Simulation summary

Q: What does DFT-HSE06 give for Na2RbB3O6 in Cc?
A: The formation energy per atom is -2.32 eV atom⁻¹.

Q: What does DFT-r2SCAN give for VTiH3 in Cmmm (non-spin-polarized)?
A: The formation energy per atom is -0.33 eV atom⁻¹.

Task: estimate the r2SCAN+D4 result for GeAs2S in Pmmn.
Answer: formation energy per atom -0.16 eV atom⁻¹

Q: What does DFT-PBEsol give for KI5O13 in C2?
A: The formation energy per atom is -0.49 eV atom⁻¹.

Experimentally, AgSbSe2 (Fm-3m) has a formation enthalpy of -91 kJ/mol (298 K, EMF).
Q: What does DFT-r2SCAN give for AgSbSe2 in C2/c?
A: The formation energy per atom is -0.24 eV atom⁻¹.

Q: What does DFT-r2SCAN give for TaRb3O4 in Pnma?
A: The formation energy per atom is -2.42 eV atom⁻¹.

Task: estimate the r2SCAN+U result for Y2CoAlO6 in R-3.
Answer: formation energy per atom -3.13 eV atom⁻¹

Q: What does DFT-PBEsol give for SnPd2Ca in Fm-3m?
A: The formation energy per atom is -0.71 eV atom⁻¹.

Task: estimate the DFT-r2SCAN result for SmLiSe2 in P3m1.
Answer: formation energy per atom -1.92 eV atom⁻¹

When LiNH2 (I-4) is measured, the formation enthalpy is -179.5 kJ/mol, or -0.4651 eV/atom (single crystal, 298 K).
Q: What does r2SCAN+D3 give for LiNH2 in I-4?
A: The formation energy per atom is -0.60 eV atom⁻¹.

Q: What does r2SCAN+rVV10 give for BrF5 in Cmc21?
A: The formation energy per atom is -1.03 eV atom⁻¹.

Measurements on PtK2Br6 (Fm-3m) find a formation enthalpy of -1021.3 kJ/mol (298 K).
Task: estimate the DFT-r2SCAN result for cubic PtK2Br6 in Fm-3m.
Answer: formation energy per atom -1.16 eV atom⁻¹